Simulation summary

Crystal  System  Functional  Remark  ⟨d_bond⟩ in cation layer 1 from the P+ face [Å]  ⟨d_bond⟩ in cation layer 2 from the P+ face [Å]  ⟨d_bond⟩ in cation layer 3 from the P+ face [Å]  ⟨d_bond⟩ in cation layer 4 from the P+ face [Å]
free-standing (011) slab of polar orthorhombic (Pca21) ZrO2 with 4 cation layers  polar axis c, with 1 × (F⁻ added on the positive face and O replaced by F on the negative face) per 38 Å² cell  r2SCAN+rVV10  not checked against measurements  2.084  2.139  2.144  2.084